Q: What does PBEsol give for Y2GaAlO6 (yttrium gallium aluminum oxide) (P-6m2) (cell parameters taken from Sc2GaAlO6)?
A: The average distance from each atom to its closest neighbor is 1.909 Å and the ⟨dNN⟩ (Y site, 6-fold coordination) is 2.164 Å.

Q: What does PBEsol give for TiPtSi (titanium platinum silicide) (Pnma) (cell parameters taken from TiCoSi)?
A: The average distance from each atom to its closest neighbor is 2.317 Å and the ⟨dNN⟩ (Pt site, 4-fold coordination) is 2.321 Å.